Crystal, System, Method, "d(O_ads–Ru_surf), shortest [Å]", Longest O–C bond in the adsorbed species [Å], Internal C-H bond length of the adsorbate [Å], Internal O-H bond length of the adsorbate [Å]
HCOOH adsorbed on Ru(0001) precovered with 2.9 PF3 per nm², 1.02 nm² cell, rev-vdW-DF2, 2.16, 1.30, 1.10, 1.02